At the PBEsol level, Co4NiSi10 (I4/mmm) (-3% biaxial strain in the (110) plane) shows an atomic volume of 12.3 Å3/atom. At the LDA level, NaInGeS4 (P63) (remark: doubtful) shows a direction-averaged hole mass mh (harmonic mean) of 1.661 mₑ. At the PBE level, TiFe3O6 (R3, No. 146) (+2% isotropic strain within the (0001) plane) shows an atomic volume of 10.6 Å3/atom. At the r2SCAN level, V3W4N7 (P3m1, No. 156) (-1.6% axial strain in the [0001] direction) shows an a-axis length of 2.825 Å, a unit cell dimension c of 19.09 Å, a mass density of 12.41 g/cm³, a ⟨dNN⟩ of 2.114 Å, a shortest bond length from V to its first coordination sphere of 2.068 Å and a longest center-to-vertex distance in the V coordination polyhedron of 2.107 Å. According to PBEsol, TaNbO5 (P2/m) (-1% biaxial strain in the (100) plane) has a longest center-to-vertex distance in the Ta coordination polyhedron of 2.053 Å and an ε⊥ (normal to the (100) plane) of -0.042 %. According to r2SCAN, ordered In0.75Al0.25N (Cm, No. 8) (+1.5% isotropic strain within the (001) plane) has an electron band mass of 0.10 mₑ. According to PBEsol, CaZn3O4 (Amm2, No. 38) has a minimum optical phonon frequency ω_min at the Γ point (imaginary modes negative) of 50.09 1/cm. According to HSE06, ordered Al0.5InGa0.5O3 (P-6m2, No. 187) has a calculated electronic band gap of 3.24 eV. According to HSE06+D3(BJ), AgO4I (I-42m) (-1% biaxial strain in the (001) plane) has a calculated electronic band gap of 1.59 eV. In the lab, unstrained AgO4I (I41/a) shows a band gap of 1.69 eV (direct). According to PET-MAD-S 1.6 (machine-learned potential), HfVSiGe (Pmm2, No. 25) (+3.6% isotropic strain within the (001) plane) (remark: doubtful: it relaxed to a cell whose proportions differ from the given one's by over 8%) has a total energy per atom referenced to zero strain of 12.08 meV/atom and an average in-plane stress (σxx + σyy)/2 (tensile > 0) of 3.798 GPa. At the PBE level, HgSiNP (P3m1) (-1.5% uniaxial strain along [11-20]) shows an a-axis length of 3.638 Å, a unit cell dimension c of 6.206 Å, a mass density of 6.453 g/cm³, a ⟨dNN⟩ of 1.997 Å, a shortest bond length from N to its first coordination sphere of 1.676 Å and a longest center-to-vertex distance in the N coordination polyhedron of 1.676 Å. According to r2SCAN, ordered Sn0.25Si1.25Ge0.5C (P3m1, No. 156) (+1.5% (10-10) biaxial strain, out-of-plane dimension fixed) has a density of states within about 0.4 eV of the Fermi energy of 0.131 states/eV per atom, a total energy per atom referenced to zero strain of 6.523 meV/atom and an average in-plane stress (σxx + σyy)/2 (tensile > 0) of 4.818 GPa. According to PBE, Li2PtH4 (I4/mmm, No. 139) has an atomic volume of 9.6 Å3/atom. According to HSE03, BaPbO2S (P4/mmm, No. 123) (under 10 GPa) has a calculated electronic band gap of 0.00 eV. At the PBEsol level, zinc-blende AlP (F-43m) shows a compression modulus of 87 GPa. In experiments on it, the bulk modulus is 95 GPa. According to WC, LiZnAuSn (F-43m, No. 216) has a density of states within about 0.2 eV of the Fermi energy of 0.248 states/eV per atom and a Fermi-surface average of vF of 10.44 10⁵ m/s.